Calculated properties

crystal & symmetry & system & theory & remark & result \\
\hline
ordered Sn0.25Si0.75 & P3m1, no. 156 & under uniaxial strain of +1.2% in the [1-100] direction & LDA & without LO-TO splitting & highest phonon wavenumber at q = 0 (without LO–TO splitting) 467 1/cm \\
GaInO3 & R3c, no. 161 & - & PBEsol & - & lattice parameter a 5.257 Å; cell length c 13.79 Å; ρ_calc 7.021 g/cm^3; average nearest-neighbour interatomic distance 1.978 Å \\
ZrCrN2 & P4/mmm & - & PBE & - & electronic DOS in a window of about ±0.2 eV centered on the Fermi energy 0.369 states/eV per atom; avg. Fermi velocity vF 5.469 10⁵ m/s; spin polarization P close to the Fermi level 27.32 %; Hill-averaged shear modulus GH 147.0 GPa; Young's modulus (Voigt–Reuss–Hill average) 362.5 GPa; elastic tensor component C11 436.0 GPa \\
ordered In0.5Ga0.5S & - & 2D sheet & PBE & - & lattice parameter a 3.749 Å; unit-cell parameter b 6.535 Å; average nearest-neighbour interatomic distance 2.396 Å; vertical height h between the lowest and highest atoms 4.983 Å; maximum first-shell Ga–neighbour separation r_max 2.657 Å \\
Sn2Bi2O7 & Fd-3m, no. 227 & lattice fixed to that of Bi2Ru2O7 & r2SCAN & - & computed Eg (direct) 3.607 eV \\
TiZrHfSiO8 & P2, no. 3 & +1% (100) biaxial strain & LDA & doubtful & directionally averaged hole effective mass (harmonic mean) 2.771 m_0 \\
GaSbSeTe2 & - & 2D sheet & r2SCAN & doubtful & ionization energy 4.80 eV \\
TiSSe & P3m1, no. 156 & lattice fixed to that of HfSSe & PBE+D3(BJ) & - & elastic tensor component C44 8.66 GPa \\
Mn6SrBa5O18 & P-6m2, no. 187 & - & PBE+U & - & net spin moment 0.00 μ_B/atom \\
Ni4Au5Sn3 & P3m1 & - & LAK & doubtful: it includes the strain energy of another functional's geometry & heat of formation 0.21 eV atom⁻¹ \\
Ge2SiN4 & Cc, no. 9 & -4.5% (010) biaxial strain & PBEsol & - & computed Eg (direct) 2.730 eV \\
AuSbBiBr & P3m1, no. 156 & under an applied pressure of 2 GPa & PBE & - & cell volume per atom 27.5 A^3/atom \\